compound  space group  system  functional  remark  result
MgCd2ZnTe2S2  Cmm2  -  HSE06  -  average nearest-neighbor distance around S (CN = 4) 2.526 Å
Na3LiN12  C2/m  -  PET-MAD-S 1.6 (machine-learned potential)  -  enthalpy of formation -0.18 eV per atom
TaNbNi  Fddd  -  SG4  -  computed band gap Eg 0.00 eV
MoN  P3m1  -  SOGGA11  -  DOS near EF (about ±0.4 eV) 0.562 states/eV per atom
RaMnTeO6  P312  neutral Xe interstitial defect, 27-atom cell  sX-LDA  -  computed width of the largest electronic gap close to EF 1.040 eV; computed E_gap (HOMO-LUMO) 1.040 eV; total magnetic moment per cell 9 μ_B; largest on-site spin moment 3.670 μ_B
RuCo2Ag  P3m1  -  PBEsol  -  bulk modulus B0 208 GPa
YFBr2  Immm  nanosheet, 2 layers  rev-vdW-DF2  -  valence band maximum below the vacuum level 7.57 eV
Ba2In  Pnma  -  r2SCAN  -  DOS near EF (about ±0.4 eV) 1.109 states/eV per atom
CdZn2STe2  I-4m2  -  Stillinger-Weber (force field)  without LO-TO splitting  maximum zone-center phonon frequency (no LO-TO splitting) 405 cm-1
NaMg2AlS4  I-42m  neutral Na monovacancy, 64-atom cell  r2SCAN  -  average outward relaxation of the first-neighbor shell around the defect -0.086 Å; largest displacement magnitude among host-lattice atoms 0.105 Å
BaHf3N4  P63/mmc  C atom occupying a N lattice site (3-fold site), 1 in 24  r2SCAN  -  lattice parameter a 3.277 Å; c-axis lattice parameter 23.28 Å; ⟨dNN⟩ (dopant site, 3-fold coordination) 2.187 Å; volumetric strain based on volume per atom 0.482 %
V4MoIr5  P4/mmm  (110) slab, 3.9 Å film  PBEsol  -  surface formation energy 3.27 J/m2
AgCoF4  P2/m  Zn substituting for Co, 1 in 4  PBEsol  -  computed width of the largest electronic gap close to EF 0.832 eV; computed E_gap (HOMO-LUMO) 0.000 eV
Y6Au4AlGa  I4/mmm  -  PET-MAD-S 1.6 (machine-learned potential)  -  enthalpy of formation -0.80 eV per atom
CaYAgS3  P21/m  -  LDA  doubtful: it includes the strain energy of another functional's geometry  enthalpy of formation -1.70 eV per atom
UFe2CSi  Cmcm  (100) slab, 3.7 Å film  MACE-MPA-0 (machine-learned potential)  -  surface formation energy 1.94 J/m2
Cr3Ge  Pm-3n  Ga atom occupying a Ge lattice site, 25% Ga  LAK  -  DOS near EF (about ±0.4 eV) 0.738 states/eV per atom
Sn3PtS8  R-3m  neutral Sn-on-S antisite (next to 1 Pt and 2 Sn), 24-atom cell, from the pure elements  MACE-MPA-0+D3(BJ) (machine-learned potential)  -  formation energy E_f 1.00 eV
ScGaAl6N8  Pm  neutral Al monovacancy (site 1 of 6), 32-atom cell  PBEsol  doubtful: the cell, or its vacuum, may be too small for this result  total magnetic moment per cell 1 μ_B; largest on-site spin moment 0.429 μ_B
Hf4ZrS4Se6  Cm  nanosheet, 2 layers  LDA  -  EA 5.42 eV
RbLiZnO2  I-4m2  (100) slab, 5.2 Å film  HSE06  -  EA 2.07 eV
CsHgInCl6  P312  (11-20) slab, 10.1 Å film  HISS  -  computed band gap Eg 4.94 eV
Cd4ZnO5  R3m  -  vdW-DF-C09  doubtful: it includes the strain energy of another functional's geometry  enthalpy of formation -1.22 eV per atom
Pb3SnSe4  I4/mmm  (100) slab, 15.2 Å film  HISS  -  EA 3.64 eV